With SCAN, we obtain for rutile VO2 in P42/mnm (on the lattice of CrO2) a density of states within about 0.2 eV of the Fermi energy of 0.467 states/eV per atom, a spin polarisation of the electronic states near the Fermi level of 100 % and a maximum atom-resolved spin moment of 1.104 Bohr magnetons.
Calculations on Ru3WTa4 in #139 with r²SCAN yield a density of states within about 0.2 eV of the Fermi energy of 0.755 states/eV per atom.
Calculations on Zn2Zr6P in #189 with AM05 yield a density of states within about 0.2 eV of the Fermi energy of 1.274 states/eV per atom.
With HSE, we obtain for Pd5Ti3 in #123 ((001) biaxial strain, ε = +1.5%) a density of states within about 0.2 eV of the Fermi energy of 0.411 states/eV per atom, an E_strained − E_unstrained of 5.474 meV/atom and a mean in-plane stress (negative in compression) of 3.827 GPa.
Calculations on NiPtMoTi in #47 with HSE yield a density of states within about 0.2 eV of the Fermi energy of 0.407 states/eV per atom and an average band velocity magnitude at E_F of 5.575 10⁵ m/s.
With vdW-DF3-opt1, we obtain for AgCu2Pd in #123 (keeping the PdCu2In lattice) (remark: doubtful) a density of states within about 0.2 eV of the Fermi energy of 0.306 states/eV per atom.
Calculations on TaHf3P4 in #156 with r2SCAN+rVV10 yield a density of states within about 0.2 eV of the Fermi energy of 0.313 states/eV per atom.
With HSE, we obtain for SrPtGe3 in I4mm a density of states within about 0.2 eV of the Fermi energy of 0.286 states/eV per atom.
With r²SCAN, we obtain for In3MgSr2 in #8 a density of states within about 0.2 eV of the Fermi energy of 0.371 states/eV per atom, an unscreened plasma energy averaged over polarisation directions of 3.071 eV and an orientation-averaged ρλ product of 29.68 10⁻¹⁶ Ω m².
Calculations on Au2HfCa in #123 with HSE yield a density of states within about 0.2 eV of the Fermi energy of 0.473 states/eV per atom and an average band velocity magnitude at E_F of 5.890 10⁵ m/s.
Calculations on ZnAg2Pd2 in #139 with LAK yield a density of states within about 0.2 eV of the Fermi energy of 0.226 states/eV per atom.
With MS2, we obtain for In2AuPd in #123 a density of states within about 0.2 eV of the Fermi energy of 0.282 states/eV per atom and an average band velocity magnitude at E_F of 9.996 10⁵ m/s.